First-principles data

At the DFT (r2SCAN) level, Ir1 Ti1 Zr1 (No. 107) shows a ΔHf of -0.7 eV/atom.
According to r2SCAN+rVV10, K2SO4 (P21/m) (no spin) has a ΔHf of -2.0 eV/atom. In experiments on K2SO4 (arcanite, Pnma), the formation enthalpy is -1437.8 kJ/mol, or -2.1288 eV/atom (298 K).
According to rev-vdW-DF2, F3 Hg1 Na1 (No. 62) has a ΔHf of -2.0 eV/atom.
At the DFT (r2SCAN) level, Co1 Zn4 (No. 87) shows a ΔHf of 0.0 eV/atom.
According to r2SCAN+D4, F3 Ga1 H6 N2 (No. 12) has a ΔHf of -1.3 eV/atom.
According to r2SCAN+rVV10, Sn1 Te4 Y2 (No. 12) has a ΔHf of -1.2 eV/atom.
At the r2SCAN+rVV10 level, Lu1 Mo1 O4 (No. 2) shows a ΔHf of -2.9 eV/atom.
At the DFT (r2SCAN) level, Mn6Ni16As7 (Fm-3m) shows a ΔHf of -0.3 eV/atom.
According to r2SCAN+rVV10, Ga1 Ru3 Sc4 (No. 166) has a ΔHf of -0.6 eV/atom.
According to DFT (r2SCAN), I1 La5 Se4 (No. 166) has a ΔHf of -2.0 eV/atom.
According to DFT (r2SCAN), Au1 Pd2 Ti2 (No. 63) has a ΔHf of -0.6 eV/atom.
At the vdW-DF3-opt2 level, GaGeS (R-3m) shows a ΔHf of -0.4 eV/atom.